Relaxed structures from a DFT study of an adatom of As on free-standing monolayer 2H-MoS2

They can include metastable forms and reference structures, such as a clean host or a free molecule. Learned potentials proposed many of the starting structures, and made any amorphous part.

A slab (AsMo36S72, net moment 3 μB), relaxed in HSE06:
109
Lattice="18.902 0 0 -9.451 16.3696 0 0 0 19" pbc="T T F"
S 0 1.818 6.196
S 3.15 1.819 6.195
S 6.301 1.819 6.195
S 9.451 1.819 6.195
S 12.601 1.819 6.195
S 15.752 1.819 6.195
S -1.575 4.547 6.195
S 1.575 4.547 6.195
S 4.726 4.547 6.195
S 7.876 4.547 6.195
S 11.026 4.547 6.195
S 14.177 4.547 6.195
S -3.15 7.275 6.195
S 0 7.275 6.195
S 3.15 7.275 6.195
S 6.301 7.275 6.194
S 9.451 7.275 6.194
S 12.601 7.275 6.194
S -4.725 10.003 6.195
S -1.575 10.003 6.194
S 1.575 10.003 6.194
S 4.726 10.003 6.194
S 7.876 10.003 6.195
S 11.026 10.003 6.195
S -6.301 12.732 6.195
S -3.15 12.732 6.195
S 0 12.732 6.194
S 3.151 12.732 6.195
S 6.301 12.732 6.195
S 9.451 12.732 6.195
S -7.876 15.46 6.196
S -4.726 15.46 6.195
S -1.575 15.46 6.195
S 1.575 15.46 6.195
S 4.726 15.46 6.195
S 7.876 15.46 6.196
Mo 0 0 7.744
Mo 3.151 0 7.743
Mo 6.301 0 7.742
Mo 9.451 0 7.742
Mo 12.601 0 7.742
Mo 15.752 0 7.743
Mo -1.575 2.728 7.743
Mo 1.575 2.728 7.743
Mo 4.726 2.728 7.742
Mo 7.876 2.728 7.742
Mo 11.026 2.728 7.742
Mo 14.176 2.728 7.742
Mo -3.15 5.456 7.742
Mo 0 5.456 7.743
Mo 3.15 5.456 7.742
Mo 6.301 5.456 7.742
Mo 9.451 5.456 7.742
Mo 12.601 5.456 7.742
Mo -4.725 8.185 7.742
Mo -1.575 8.185 7.742
Mo 1.575 8.185 7.742
Mo 4.726 8.185 7.742
Mo 7.876 8.185 7.742
Mo 11.026 8.184 7.742
Mo -6.301 10.913 7.742
Mo -3.15 10.913 7.742
Mo 0 10.913 7.742
Mo 3.15 10.913 7.742
Mo 6.301 10.913 7.742
Mo 9.451 10.913 7.742
Mo -7.876 13.641 7.743
Mo -4.726 13.641 7.742
Mo -1.575 13.641 7.742
Mo 1.575 13.641 7.742
Mo 4.726 13.641 7.742
Mo 7.876 13.641 7.743
S 0 1.819 9.291
S 3.151 1.819 9.291
S 6.301 1.819 9.29
S 9.451 1.819 9.29
S 12.601 1.819 9.29
S 15.751 1.819 9.291
S -1.575 4.547 9.29
S 1.575 4.547 9.29
S 4.726 4.547 9.29
S 7.876 4.547 9.29
S 11.026 4.547 9.29
S 14.176 4.547 9.29
S -3.15 7.275 9.29
S 0 7.275 9.29
S 3.15 7.275 9.29
S 6.301 7.275 9.29
S 9.451 7.275 9.29
S 12.601 7.275 9.29
S -4.725 10.003 9.29
S -1.575 10.003 9.29
S 1.575 10.003 9.29
S 4.726 10.003 9.29
S 7.876 10.003 9.29
S 11.026 10.003 9.29
S -6.3 12.731 9.29
S -3.15 12.732 9.29
S 0 12.732 9.29
S 3.15 12.732 9.29
S 6.301 12.731 9.29
S 9.451 12.731 9.29
S -7.875 15.46 9.291
S -4.725 15.46 9.29
S -1.575 15.46 9.29
S 1.575 15.46 9.29
S 4.725 15.46 9.29
S 7.875 15.46 9.291
As 0.001 0.018 12.806

A slab (AsMo36S72, charge +2, net moment 1 μB), relaxed in HSE06:
109
Lattice="18.902 0 0 -9.451 16.3696 0 0 0 19" pbc="T T F"
S 0.004 1.818 6.849
S 3.152 1.817 6.837
S 6.298 1.817 6.824
S 9.451 1.823 6.824
S 12.605 1.817 6.834
S 15.746 1.815 6.847
S -1.572 4.538 6.836
S 1.574 4.542 6.83
S 4.725 4.549 6.825
S 7.879 4.546 6.821
S 11.024 4.544 6.824
S 14.175 4.547 6.831
S -3.153 7.27 6.824
S 0 7.275 6.825
S 3.155 7.273 6.824
S 6.3 7.273 6.825
S 9.45 7.278 6.823
S 12.604 7.274 6.823
S -4.729 10.008 6.824
S -1.572 10.003 6.822
S 1.576 10.003 6.825
S 4.728 10.007 6.83
S 7.879 10.004 6.836
S 11.021 10.002 6.831
S -6.305 12.736 6.837
S -3.155 12.732 6.825
S 0.002 12.737 6.824
S 3.161 12.735 6.835
S 6.304 12.728 6.848
S 9.447 12.732 6.847
S -7.878 15.463 6.847
S -4.728 15.465 6.831
S -1.572 15.46 6.824
S 1.575 15.461 6.831
S 4.725 15.468 6.847
S 7.879 15.459 6.896
Mo 0.032 0.02 8.414
Mo 3.155 -0.002 8.391
Mo 6.307 -0.001 8.376
Mo 9.449 0.006 8.375
Mo 12.591 0.001 8.39
Mo 15.723 0.016 8.412
Mo 1.584 2.733 8.391
Mo 4.73 2.734 8.378
Mo 7.871 2.727 8.372
Mo 11.028 2.727 8.377
Mo 14.172 2.736 8.39
Mo 17.323 2.725 8.395
Mo -3.147 5.455 8.379
Mo 0.003 5.46 8.379
Mo 3.148 5.455 8.376
Mo 6.306 5.453 8.373
Mo 9.451 5.461 8.372
Mo 12.594 5.456 8.375
Mo -4.725 8.19 8.373
Mo -1.581 8.182 8.372
Mo 1.581 8.181 8.373
Mo 4.726 8.187 8.375
Mo 7.873 8.179 8.377
Mo 11.03 8.179 8.375
Mo -3.146 10.91 8.372
Mo 0 10.919 8.372
Mo 3.148 10.91 8.379
Mo 6.301 10.902 8.39
Mo 9.455 10.91 8.39
Mo 12.597 10.908 8.379
Mo -7.876 13.641 8.396
Mo -4.723 13.648 8.379
Mo -1.579 13.64 8.373
Mo 1.579 13.639 8.379
Mo 4.727 13.646 8.395
Mo 7.875 13.605 8.413
S 0.012 1.846 9.95
S 3.166 1.825 9.935
S 6.303 1.818 9.925
S 9.446 1.824 9.924
S 12.592 1.825 9.936
S 7.88 4.546 9.922
S 11.021 4.548 9.924
S -1.572 4.555 9.933
S 1.579 4.557 9.932
S 4.729 4.553 9.924
S 14.17 4.561 9.929
S -3.153 7.277 9.924
S -0.001 7.282 9.923
S 3.154 7.274 9.924
S 6.298 7.268 9.924
S 9.452 7.274 9.925
S 12.605 7.275 9.923
S -4.723 10.005 9.924
S -1.572 10.002 9.921
S 1.57 10 9.923
S 4.718 9.996 9.931
S 7.879 9.988 9.935
S 11.031 9.99 9.931
S -6.29 12.726 9.932
S -3.149 12.728 9.924
S -0.003 12.734 9.924
S 3.145 12.726 9.933
S 6.284 12.707 9.949
S -4.712 15.462 9.932
S -1.572 15.458 9.924
S 1.561 15.458 9.93
S 4.698 15.461 9.949
S 7.878 15.459 9.921
S 15.737 1.841 9.95
S 9.466 12.711 9.951
S -7.85 15.457 9.952
As 7.873 15.449 12.179

A slab (AsMo36S72, charge -1), relaxed in r2SCAN+rVV10:
109
Lattice="19.0338 0 0 -9.5169 16.4837 0 0 0 19" pbc="T T F"
S 3.171 1.83 6.906
S 6.345 1.829 6.912
S 9.517 1.829 6.912
S 12.693 1.83 6.906
S 0.001 1.853 6.881
S 15.862 1.852 6.881
S -1.586 4.583 6.913
S 1.584 4.586 6.91
S 4.757 4.58 6.912
S 7.931 4.578 6.913
S 11.105 4.58 6.912
S 14.278 4.586 6.91
S -3.17 7.33 6.92
S -0.002 7.33 6.92
S 3.169 7.328 6.917
S 6.343 7.326 6.912
S 9.519 7.326 6.912
S 12.693 7.328 6.917
S -4.754 10.073 6.92
S -1.585 10.074 6.924
S 1.583 10.074 6.92
S 4.752 10.072 6.911
S 7.931 10.075 6.906
S 11.11 10.071 6.91
S -6.34 12.818 6.913
S -3.169 12.817 6.92
S -0.001 12.817 6.92
S 3.169 12.819 6.913
S 6.327 12.81 6.881
S 9.536 12.809 6.882
S -7.911 15.557 6.881
S -4.753 15.562 6.91
S -1.586 15.563 6.917
S 1.582 15.563 6.91
S 4.742 15.558 6.881
S 7.931 15.567 6.899
Mo 0.028 0.016 8.419
Mo 15.835 0.016 8.419
Mo 7.931 13.704 8.42
Mo 1.579 2.749 8.457
Mo 4.757 2.746 8.464
Mo 7.931 2.746 8.467
Mo 11.105 2.746 8.464
Mo 14.285 2.749 8.456
Mo 17.448 2.739 8.455
Mo -3.172 5.496 8.47
Mo 0 5.496 8.47
Mo 3.171 5.494 8.469
Mo 6.344 5.494 8.467
Mo 9.518 5.494 8.467
Mo 12.691 5.495 8.469
Mo -4.757 8.243 8.475
Mo -1.586 8.242 8.478
Mo 1.584 8.243 8.476
Mo 4.758 8.243 8.469
Mo 7.931 8.243 8.464
Mo 11.104 8.243 8.469
Mo -6.343 10.988 8.471
Mo -3.171 10.989 8.478
Mo 0 10.989 8.478
Mo 3.172 10.989 8.471
Mo 6.34 10.995 8.457
Mo 9.522 10.994 8.457
Mo -4.757 13.735 8.47
Mo -1.585 13.734 8.476
Mo 1.586 13.736 8.47
Mo 4.767 13.741 8.455
Mo 11.096 13.74 8.455
Mo -6.346 16.476 8.457
Mo -3.173 16.482 8.469
Mo 0.001 16.482 8.469
Mo 3.176 16.476 8.456
S -0.001 1.81 10.01
S 3.165 1.827 10.013
S 6.342 1.831 10.022
S 9.521 1.831 10.022
S 12.698 1.827 10.012
S 15.864 1.81 10.01
S -1.586 4.565 10.02
S 1.583 4.573 10.023
S 4.757 4.576 10.022
S 7.931 4.578 10.022
S 11.105 4.576 10.022
S 14.278 4.572 10.022
S -3.172 7.323 10.032
S 0 7.323 10.032
S 3.174 7.325 10.026
S 6.346 7.328 10.022
S 9.515 7.328 10.022
S 12.688 7.325 10.027
S -4.76 10.074 10.032
S -1.586 10.073 10.034
S 1.589 10.075 10.032
S 4.763 10.079 10.022
S 7.931 10.081 10.014
S 11.099 10.078 10.022
S -6.356 12.827 10.02
S -3.174 12.822 10.032
S 0.003 12.822 10.032
S 3.185 12.829 10.02
S 6.363 12.833 10.011
S 9.5 12.832 10.01
S -7.95 15.577 10.01
S -4.765 15.569 10.022
S -1.585 15.569 10.027
S 1.594 15.569 10.022
S 4.78 15.577 10.01
S 7.931 15.567 10.042
As 7.931 15.573 12.119

A slab (AsMo36S72, charge -1, net moment 2 μB), relaxed in r2SCAN+rVV10:
109
Lattice="19.0338 0 0 -9.5169 16.4837 0 0 0 19" pbc="T T F"
S 0.002 1.846 6.87
S 3.175 1.831 6.883
S 6.346 1.832 6.885
S 9.517 1.83 6.887
S 12.692 1.831 6.891
S 15.859 1.837 6.887
S -1.586 4.579 6.891
S 1.587 4.584 6.885
S 4.759 4.579 6.884
S 7.933 4.579 6.885
S 11.105 4.58 6.887
S 14.275 4.581 6.89
S -3.171 7.328 6.891
S -0.001 7.327 6.889
S 3.173 7.327 6.886
S 6.345 7.327 6.884
S 9.518 7.325 6.885
S 12.693 7.326 6.889
S -4.757 10.073 6.89
S -1.585 10.073 6.891
S 1.586 10.075 6.889
S 4.755 10.071 6.886
S 7.933 10.073 6.885
S 11.108 10.072 6.886
S -6.342 12.82 6.889
S -3.171 12.82 6.889
S 0 12.82 6.89
S 3.173 12.821 6.891
S 6.335 12.813 6.872
S 9.526 12.811 6.877
S -7.917 15.564 6.874
S -4.754 15.565 6.885
S -1.584 15.566 6.888
S 1.585 15.568 6.889
S 4.753 15.568 6.887
S 7.927 15.57 6.909
Mo 0.029 0.025 8.418
Mo 3.178 -0.002 8.436
Mo 6.346 0 8.44
Mo 9.516 0 8.442
Mo 15.838 0.013 8.449
Mo -1.581 2.744 8.441
Mo 1.585 2.75 8.435
Mo 4.76 2.748 8.437
Mo 7.931 2.748 8.439
Mo 11.103 2.748 8.441
Mo 14.276 2.753 8.443
Mo -3.172 5.496 8.444
Mo 0.002 5.496 8.441
Mo 3.174 5.495 8.438
Mo 6.345 5.495 8.438
Mo 9.517 5.495 8.439
Mo 12.69 5.496 8.442
Mo -4.757 8.243 8.444
Mo -1.585 8.242 8.444
Mo 1.587 8.242 8.442
Mo 4.76 8.241 8.439
Mo 7.931 8.241 8.438
Mo 11.104 8.241 8.441
Mo -6.343 10.989 8.442
Mo -3.171 10.989 8.444
Mo 0.001 10.989 8.444
Mo 3.173 10.988 8.442
Mo 6.343 10.99 8.437
Mo 9.522 10.986 8.437
Mo -7.933 13.739 8.437
Mo -4.757 13.736 8.442
Mo -1.586 13.736 8.443
Mo 1.586 13.736 8.444
Mo 4.764 13.735 8.442
Mo 7.923 13.701 8.423
Mo 3.169 16.481 8.443
S 0.006 1.827 9.992
S 3.175 1.832 9.989
S 6.344 1.834 9.992
S 9.515 1.832 9.994
S 12.688 1.833 9.995
S 15.859 1.841 10
S -1.582 4.576 9.995
S 1.589 4.579 9.992
S 4.759 4.578 9.991
S 7.931 4.579 9.992
S 11.102 4.581 9.994
S 14.274 4.582 9.998
S -3.171 7.328 9.998
S 0.001 7.325 9.996
S 3.175 7.325 9.993
S 6.346 7.326 9.992
S 9.516 7.325 9.993
S 12.69 7.327 9.996
S -4.759 10.074 9.998
S -1.584 10.073 9.997
S 1.588 10.074 9.996
S 4.759 10.071 9.993
S 7.933 10.072 9.99
S 11.104 10.073 9.995
S -6.347 12.823 9.993
S -3.172 12.822 9.997
S 0 12.82 9.997
S 3.177 12.82 9.995
S 6.35 12.819 9.994
S 9.512 12.815 9.99
S -7.929 15.577 9.989
S -4.757 15.569 9.993
S -1.586 15.569 9.995
S 1.583 15.568 9.997
S 4.749 15.566 10
S 7.943 15.563 9.977
As 7.86 15.608 12.13

A slab (AsMo36S72, charge -1), relaxed in HSE06:
109
Lattice="18.902 0 0 -9.451 16.3696 0 0 0 19" pbc="T T F"
S 0 1.839 6.888
S 3.148 1.817 6.91
S 6.301 1.817 6.915
S 9.451 1.817 6.915
S 12.604 1.817 6.91
S 15.752 1.84 6.887
S 4.724 4.548 6.915
S 7.876 4.547 6.916
S 11.028 4.548 6.915
S -1.575 4.551 6.917
S 1.573 4.553 6.914
S 14.179 4.553 6.914
S -3.148 7.278 6.922
S -0.001 7.278 6.922
S 3.148 7.277 6.92
S 6.299 7.277 6.915
S 9.453 7.277 6.915
S 12.605 7.277 6.92
S -4.722 10.004 6.922
S -1.575 10.004 6.925
S 1.572 10.004 6.922
S 4.72 10.003 6.914
S 7.876 10.007 6.911
S 11.032 10.003 6.914
S -6.297 12.73 6.917
S -3.148 12.729 6.921
S -0.001 12.729 6.921
S 3.148 12.73 6.917
S 6.283 12.722 6.888
S 9.469 12.722 6.888
S -7.858 15.449 6.887
S 4.708 15.449 6.888
S -4.721 15.455 6.914
S -1.575 15.456 6.919
S 1.571 15.455 6.914
S 7.876 15.46 6.902
Mo 0.025 0.015 8.419
Mo 15.726 0.015 8.419
Mo 7.876 13.612 8.419
Mo 6.3 -0.001 8.463
Mo 9.452 -0.001 8.463
Mo 1.568 2.729 8.453
Mo 4.724 2.727 8.459
Mo 7.876 2.727 8.462
Mo 11.028 2.727 8.459
Mo 14.184 2.729 8.453
Mo 17.327 2.721 8.452
Mo -3.15 5.458 8.465
Mo 0 5.458 8.465
Mo 3.149 5.457 8.464
Mo 6.3 5.457 8.462
Mo 9.452 5.457 8.462
Mo 12.603 5.457 8.464
Mo -4.724 8.186 8.469
Mo -1.575 8.185 8.471
Mo 1.574 8.186 8.469
Mo 4.725 8.186 8.464
Mo 7.876 8.187 8.46
Mo 11.027 8.186 8.464
Mo -6.299 10.913 8.465
Mo -3.15 10.913 8.471
Mo 0 10.913 8.471
Mo 3.15 10.913 8.465
Mo 6.296 10.919 8.454
Mo 9.456 10.919 8.454
Mo -4.724 13.641 8.465
Mo -1.575 13.64 8.469
Mo 1.574 13.64 8.465
Mo 4.732 13.645 8.452
Mo 11.02 13.645 8.452
Mo -6.303 16.363 8.453
Mo 3.153 16.363 8.453
S -0.002 1.797 9.999
S 3.143 1.814 10.001
S 6.298 1.819 10.008
S 9.454 1.819 10.008
S 12.609 1.814 10.001
S 15.754 1.797 9.999
S -1.575 4.534 10.007
S 1.573 4.541 10.009
S 4.725 4.544 10.008
S 7.876 4.547 10.008
S 11.028 4.544 10.008
S 14.179 4.541 10.009
S -3.15 7.273 10.017
S 0 7.273 10.017
S 3.152 7.275 10.013
S 6.302 7.278 10.009
S 9.45 7.278 10.009
S 12.6 7.275 10.013
S -4.727 10.005 10.017
S -1.575 10.004 10.019
S 1.578 10.005 10.017
S 4.73 10.009 10.01
S 7.876 10.012 10.002
S 11.022 10.009 10.01
S -6.311 12.738 10.007
S -3.152 12.733 10.017
S 0.002 12.733 10.017
S 3.161 12.738 10.007
S 6.319 12.745 10
S 9.433 12.745 9.999
S -7.896 15.469 9.999
S -4.732 15.461 10.009
S -1.575 15.462 10.012
S 1.582 15.461 10.009
S 4.746 15.469 9.999
S 7.876 15.46 10.036
As 7.876 15.462 12.113

A slab (AsMo36S72, charge -2, net moment 1 μB), relaxed in r2SCAN+rVV10:
109
Lattice="19.0338 0 0 -9.5169 16.4837 0 0 0 19" pbc="T T F"
S 0 1.831 6.9
S 3.186 1.822 6.875
S 6.348 1.828 6.899
S 9.517 1.828 6.904
S 12.689 1.826 6.9
S 15.849 1.823 6.877
S -1.583 4.594 6.877
S 1.586 4.595 6.875
S 4.753 4.576 6.896
S 7.932 4.576 6.899
S 11.105 4.577 6.899
S 14.28 4.575 6.896
S -3.169 7.33 6.899
S 0 7.326 6.903
S 3.171 7.33 6.899
S 6.343 7.328 6.898
S 9.517 7.326 6.899
S 12.694 7.325 6.899
S -4.756 10.074 6.904
S -1.583 10.073 6.907
S 1.586 10.076 6.907
S 4.755 10.075 6.904
S 7.93 10.075 6.898
S 11.105 10.076 6.899
S -6.339 12.82 6.898
S -3.169 12.822 6.907
S -0.001 12.82 6.91
S 3.171 12.82 6.907
S 6.34 12.822 6.9
S 9.517 12.826 6.895
S -7.916 15.562 6.876
S -4.758 15.567 6.903
S -1.584 15.565 6.907
S 1.587 15.567 6.908
S 4.758 15.567 6.903
S 7.917 15.56 6.876
Mo 3.164 0.007 8.446
Mo 15.871 0.004 8.447
Mo 4.754 2.738 8.445
Mo 14.281 2.74 8.447
Mo 1.613 2.763 8.419
Mo 17.422 2.761 8.419
Mo -3.164 5.494 8.446
Mo 0.003 5.484 8.447
Mo 3.163 5.494 8.446
Mo 6.343 5.494 8.449
Mo 12.693 5.492 8.45
Mo 9.517 10.993 8.448
Mo -7.926 13.743 8.445
Mo 7.928 13.744 8.446
Mo 9.516 16.454 8.419
Mo 6.345 0 8.456
Mo 9.518 -0.001 8.46
Mo 12.691 -0.001 8.458
Mo 7.93 2.746 8.454
Mo 11.105 2.746 8.455
Mo 9.518 5.493 8.451
Mo -4.755 8.241 8.454
Mo -1.586 8.24 8.457
Mo 1.586 8.241 8.457
Mo 4.758 8.241 8.454
Mo 7.931 8.243 8.45
Mo 11.105 8.242 8.451
Mo -6.344 10.991 8.453
Mo -3.171 10.989 8.46
Mo 0.001 10.988 8.462
Mo 3.173 10.989 8.46
Mo 6.345 10.991 8.454
Mo -4.759 13.736 8.456
Mo -1.586 13.737 8.462
Mo 1.587 13.736 8.462
Mo 4.759 13.738 8.457
S 0 1.831 10.039
S 3.156 1.839 10.001
S 6.339 1.834 10.006
S 9.516 1.833 10.009
S 12.697 1.832 10.007
S 15.879 1.84 10.002
S -1.583 4.559 10.001
S 1.586 4.56 10.002
S 4.751 4.574 9.998
S 7.93 4.579 10.004
S 11.107 4.58 10.004
S 14.282 4.574 10.001
S -3.17 7.32 10.007
S 0 7.313 10.006
S 3.172 7.32 10.006
S 6.345 7.325 10.004
S 9.517 7.326 10.003
S 12.692 7.322 10.004
S -4.761 10.072 10.008
S -1.585 10.069 10.013
S 1.588 10.072 10.014
S 4.76 10.072 10.009
S 7.934 10.075 10.004
S 11.102 10.077 10.003
S -6.348 12.824 10.006
S -3.175 12.823 10.013
S -0.001 12.82 10.015
S 3.176 12.821 10.014
S 6.35 12.826 10.006
S 9.517 12.828 9.999
S -7.945 15.579 10
S -4.77 15.574 10.005
S -1.587 15.569 10.014
S 1.589 15.57 10.014
S 4.769 15.574 10.007
S 7.948 15.577 10.002
As -0.001 1.832 12.125

A slab (AsMo36S72, charge -2, net moment 3 μB), relaxed in r2SCAN+rVV10:
109
Lattice="19.0338 0 0 -9.5169 16.4837 0 0 0 19" pbc="T T F"
S -0.002 1.828 6.914
S 3.187 1.825 6.867
S 6.35 1.83 6.878
S 9.519 1.831 6.879
S 12.69 1.831 6.882
S 15.855 1.829 6.877
S -1.588 4.585 6.883
S 1.588 4.593 6.869
S 4.76 4.579 6.877
S 7.933 4.579 6.876
S 11.106 4.579 6.879
S 14.278 4.579 6.884
S -3.171 7.329 6.884
S 0 7.326 6.885
S 3.174 7.331 6.879
S 6.347 7.328 6.877
S 9.519 7.328 6.878
S 12.692 7.327 6.881
S -4.756 10.075 6.884
S -1.585 10.074 6.885
S 1.587 10.075 6.883
S 4.759 10.075 6.881
S 7.933 10.075 6.881
S 11.105 10.075 6.882
S -6.342 12.821 6.886
S -3.171 12.821 6.885
S 0.001 12.821 6.884
S 3.174 12.822 6.884
S 6.345 12.821 6.884
S 9.519 12.823 6.887
S -7.929 15.564 6.888
S -4.759 15.567 6.886
S -1.585 15.567 6.882
S 1.588 15.568 6.883
S 4.762 15.569 6.887
S 7.929 15.564 6.884
Mo 3.173 0.007 8.436
Mo 6.346 0 8.433
Mo 9.518 0.001 8.433
Mo 12.689 0 8.435
Mo 15.866 0.005 8.44
Mo 4.761 2.744 8.427
Mo 7.934 2.748 8.429
Mo 11.103 2.748 8.431
Mo 14.276 2.744 8.435
Mo 1.625 2.765 8.413
Mo 17.414 2.754 8.435
Mo -3.173 5.499 8.436
Mo 0.005 5.492 8.434
Mo 3.173 5.498 8.428
Mo 6.348 5.496 8.427
Mo 9.518 5.495 8.429
Mo 12.69 5.496 8.432
Mo -4.758 8.243 8.435
Mo -1.584 8.243 8.436
Mo 1.587 8.242 8.433
Mo 4.762 8.243 8.43
Mo 7.932 8.242 8.43
Mo 11.105 8.242 8.432
Mo -6.343 10.989 8.435
Mo -3.17 10.99 8.436
Mo 0.001 10.99 8.435
Mo 3.174 10.99 8.434
Mo 6.345 10.988 8.433
Mo 9.519 10.989 8.434
Mo -7.926 13.733 8.439
Mo -4.756 13.737 8.437
Mo -1.585 13.736 8.435
Mo 1.588 13.737 8.435
Mo 4.759 13.736 8.436
Mo 7.929 13.735 8.438
Mo 9.511 16.455 8.446
S 0.01 1.842 9.972
S 3.176 1.84 9.984
S 6.348 1.834 9.981
S 9.517 1.833 9.983
S 12.687 1.832 9.985
S 15.855 1.833 9.994
S -1.59 4.584 9.989
S 1.596 4.577 9.982
S 4.762 4.58 9.978
S 7.932 4.58 9.98
S 11.103 4.58 9.982
S 14.274 4.58 9.985
S -3.172 7.33 9.987
S 0.004 7.324 9.985
S 3.176 7.327 9.982
S 6.347 7.325 9.98
S 9.518 7.326 9.981
S 12.689 7.326 9.984
S -4.757 10.073 9.987
S -1.584 10.074 9.988
S 1.588 10.073 9.986
S 4.76 10.072 9.984
S 7.932 10.071 9.983
S 11.104 10.072 9.985
S -6.34 12.817 9.989
S -3.169 12.821 9.988
S 0.002 12.821 9.986
S 3.173 12.82 9.986
S 6.343 12.817 9.988
S 9.518 12.817 9.988
S -7.923 15.56 9.994
S -4.757 15.572 9.986
S -1.584 15.569 9.985
S 1.586 15.569 9.985
S 4.759 15.569 9.988
S 7.925 15.56 9.996
As -0.011 1.79 12.133

A slab (AsMo36S72, net moment 1 μB), relaxed in r2SCAN+rVV10:
109
Lattice="19.0338 0 0 -9.5169 16.4837 0 0 0 19" pbc="T T F"
S 3.175 1.832 6.848
S 6.347 1.83 6.845
S 9.519 1.83 6.845
S 15.859 1.837 6.847
S 0.004 1.854 6.843
S 1.588 4.586 6.846
S 4.76 4.58 6.842
S 7.933 4.577 6.842
S 11.106 4.578 6.845
S 14.276 4.583 6.848
S -0.002 7.328 6.848
S 3.171 7.327 6.844
S 6.345 7.324 6.842
S 9.52 7.325 6.845
S 12.692 7.327 6.849
S 1.583 10.074 6.848
S 4.753 10.068 6.846
S 7.932 10.07 6.848
S 6.327 12.806 6.843
S -1.586 15.565 6.848
S 1.583 15.565 6.848
S 4.753 15.567 6.847
S 12.692 1.83 6.851
S -1.586 4.578 6.855
S -3.173 7.328 6.851
S -4.759 10.076 6.854
S -1.588 10.075 6.851
S 11.108 10.072 6.851
S -6.35 12.824 6.863
S -3.175 12.82 6.854
S -0.001 12.82 6.851
S 3.173 12.821 6.855
S 9.527 12.816 6.86
S -7.923 15.562 6.86
S -4.755 15.565 6.851
S 7.933 15.567 6.929
Mo 3.184 0.002 8.407
Mo 6.348 0 8.404
Mo 9.517 -0.001 8.403
Mo 15.822 0.024 8.414
Mo 0.039 0.052 8.419
Mo -1.578 2.746 8.412
Mo 7.933 2.747 8.399
Mo 11.103 2.748 8.401
Mo 1.591 2.757 8.405
Mo 4.763 2.75 8.4
Mo 14.277 2.755 8.405
Mo -3.174 5.497 8.407
Mo 0.002 5.5 8.405
Mo 3.175 5.497 8.4
Mo 6.346 5.494 8.398
Mo 9.518 5.493 8.399
Mo 12.69 5.495 8.403
Mo -4.758 8.243 8.407
Mo -1.586 8.243 8.406
Mo 1.585 8.243 8.403
Mo 4.758 8.238 8.4
Mo 7.931 8.237 8.4
Mo 11.105 8.239 8.404
Mo -6.344 10.988 8.413
Mo -3.172 10.989 8.41
Mo -0.001 10.989 8.406
Mo 3.169 10.985 8.405
Mo 6.338 10.98 8.405
Mo 9.521 10.978 8.407
Mo -7.93 13.736 8.425
Mo -4.757 13.737 8.413
Mo -1.587 13.736 8.407
Mo 1.583 13.737 8.407
Mo 4.764 13.73 8.412
Mo 7.906 13.677 8.419
Mo 3.166 16.479 8.405
S 3.182 1.839 9.959
S 6.348 1.834 9.957
S 9.517 1.833 9.957
S 12.686 1.833 9.958
S 15.856 1.844 9.968
S 0.014 1.859 9.981
S -1.584 4.583 9.962
S 1.592 4.588 9.96
S 4.762 4.581 9.955
S 7.932 4.578 9.954
S 11.102 4.578 9.957
S 14.273 4.584 9.963
S -3.172 7.328 9.963
S 0.001 7.329 9.962
S 3.173 7.326 9.957
S 6.345 7.322 9.955
S 9.516 7.322 9.957
S 12.689 7.324 9.961
S -4.757 10.072 9.967
S -1.585 10.073 9.963
S 1.584 10.072 9.962
S 4.753 10.064 9.959
S 7.929 10.061 9.959
S 11.104 10.065 9.965
S -6.34 12.818 9.973
S -3.17 12.82 9.966
S -0.001 12.82 9.963
S 3.169 12.817 9.962
S 6.328 12.794 9.981
S 9.517 12.793 9.976
S -7.908 15.582 9.975
S -4.75 15.571 9.965
S -1.585 15.569 9.961
S 1.581 15.567 9.963
S 4.745 15.567 9.968
As 7.986 15.535 10.103
S 7.943 15.564 12.158
